First-principles data

Formula; Symmetry; Functional; Result
Na₂YAcS₄; P2/m, no. 10; r2SCAN+rVV10; "electron effective mass along a direction 8° from [001] 0.48 m₀; electron effective mass along [010] 0.60 m₀; electron effective mass at 8° from the normal to the bc plane 0.86 m₀"
CuHg2GaS4; I-4; r2SCAN; "conduction-band effective mass parallel to the ab plane 0.056 m₀; electron mass parallel to the c-axis 0.070 m₀"
RbMnVI₆; C2, no. 5; r2SCAN+U+rVV10; "electron effective mass at 2° from the normal to the bc plane 3.3 m₀; electron effective mass along [010] 6.3 m₀; electron effective mass along a direction 2° from [001] 41 m₀"
Cu₂NiO₄; C2/m, no. 12; r2SCAN+U; "electron effective mass along [010] 1.0 m₀; electron mass parallel to the c-axis 1.2 m₀; effective mass of electrons normal to the (100) plane 15 m₀"
Cu2MgO4; Pbcm; r2SCAN; "electron mass parallel to the c-axis 0.42 m₀; electron effective mass along [010] 1.8 m₀; electron effective mass along a 14 m₀"
K₂NdAcTe₄; P2/m, no. 10; r2SCAN+rVV10; "electron effective mass along [010] 0.46 m₀; electron effective mass at 5° from the a axis 0.49 m₀; electron effective mass m_e* at 5° from the (001) normal 0.75 m₀"
HP-Bi₂O₃; -; r2SCAN; "conduction-band effective mass parallel to the ab plane 0.33 m₀; electron mass parallel to the c-axis 0.39 m₀"
SrGeWO₆; P312, no. 149; r2SCAN; "conduction-band effective mass parallel to the ab plane 0.63 m₀; electron mass parallel to the c-axis 4.0 m₀"
Sr₂Co(CO₃)F₅; P2₁/c, no. 14; r2SCAN+U; "electron effective mass along a direction 16° from [001] 28 m₀; electron effective mass along [010] 31 m₀"
Tl₆O₂Se; P31m, no. 157; r2SCAN+rVV10; "conduction-band effective mass parallel to the ab plane 0.31 m₀; electron mass parallel to the c-axis 0.54 m₀"
ScOF; Pmmn, no. 59; r2SCAN+rVV10; "electron effective mass along [010] 1.4 m₀; electron effective mass along a 2.2 m₀; electron mass parallel to the c-axis 4.9 m₀"
Ac₃MoN₅; I4/mcm, no. 140; r2SCAN; "conduction-band effective mass parallel to the ab plane 0.83 m₀; electron mass parallel to the c-axis 2.9 m₀"
KAg₅S₃; P6̄2c, no. 190; r2SCAN; "conduction-band effective mass parallel to the ab plane 0.20 m₀; electron mass parallel to the c-axis 0.16 m₀"
Cs₃CuHf₂Te₁₀; P1̄, no. 2; r2SCAN+rVV10; "m_e* at 9° from [11̄1̄] 0.90 m₀; m_e* at 13° from [111̄] 5.3 m₀; m_e* at 11° from [101] 6.7 m₀"
AgNi₂TeO₆; P1, no. 1; r2SCAN+U; "electron effective mass along [110] 0.99 m₀; electron effective mass along a direction 15° from [001] 3.0 m₀; m_e* at 28° from [11̄0] 8.5 m₀"
C₁₈H₁₂Cl₂N₂O; P1̄, no. 2; r2SCAN+rVV10; "m_e* at 8° from [111] 1.7 m₀; m_e* at 24° from [11̄1] 12 m₀; m_e* at 18° from [111̄] 23 m₀"
YGaPo₂; R3̄m, no. 166; r2SCAN+rVV10; "conduction-band effective mass parallel to the ab plane 0.34 m₀; electron mass parallel to the c-axis 1.2 m₀"
CuCNH2S2; P212121; r2SCAN; "electron effective mass along a 0.97 m₀; electron mass parallel to the c-axis 2.5 m₀; electron effective mass along [010] 4.9 m₀"
Ag₅GaCl₈; I4̄, no. 82; r2SCAN+rVV10; "conduction-band effective mass parallel to the ab plane 0.53 m₀; electron mass parallel to the c-axis 0.44 m₀"
RbTi2Cl7; P21/m; r2SCAN+U+rVV10; electron mass parallel to the c-axis 5.4 m₀
C₆H₆N₂O₂S; P2₁/c, no. 14; r2SCAN+rVV10; "electron effective mass along [010] 8.6 m₀; electron mass parallel to the c-axis 12 m₀; effective mass of electrons normal to the (100) plane 47 m₀"
C₁₄H₁₂N₂O₅S; P2₁, no. 4; r2SCAN+rVV10; electron effective mass along [010] 1.6 m₀
Be₃(PO₄)₂·2H₂O; C2/c, no. 15; r2SCAN; "m_e* at 15° from [101̄] 0.54 m₀; electron effective mass along [010] 0.55 m₀; m_e* at 14° from [101] 0.58 m₀"
CsAgV₂Cl₈; P3̄, no. 147; r2SCAN+U+rVV10; "conduction-band effective mass parallel to the ab plane 12 m₀; electron mass parallel to the c-axis 18 m₀"